Simulation summary

Compound  Space group  Functional  RPA total energy of the α-NaFeO2-type polymorph relative to this structure [meV/atom]  Absolute RPA energy difference from the α-NaFeO2-type structure [meV/atom]
HgBeTe2  I-42d  the RPA on a second structure type (on r²SCAN's orbitals)  359  359